formula  space group  case  method  remark  formation energy [eV per atom]
Ge1 Si1  Imm2  -  LDA  -  0.02
In8P3As5  Pm  Pm order with 42% unlike pairs  PBEsol  -  -0.19
As1 I2 Pb1 Y1  P-6m2  -  rVV10  -  -0.65
As1 K1 Pb1  P63/mmc  -  MACE-MPA-0 (machine-learned potential)  -  -0.19
Zr2RhAuSn2  R3m  -  PW91  doubtful: it includes the strain energy of another functional's geometry  -0.73
Cl3 Hg1 Tl1  Pm-3m  -  rVV10  doubtful: it includes the strain energy of another functional's geometry  -0.85
Re1 S6 Sn2  P-3m1  -  LDA  doubtful: it includes the strain energy of another functional's geometry  -0.37
Al3P2As  I-4m2  -  PET-OMAD-S (machine-learned potential)  -  -0.52
Fe2 Ni1 Pd1 Pt2  Cm  -  PET-OMat-S (machine-learned potential)  -  -0.17
Mg1 O2 Zn1  P4/mmm  -  AM05  -  -1.96
Fe4 Mn1 V1  P-6m2  -  SevenNet-l3i5 (machine-learned potential)  -  -0.05
As2 Cl2 In1 V1  Amm2  -  PBE+D3(BJ)  -  -0.42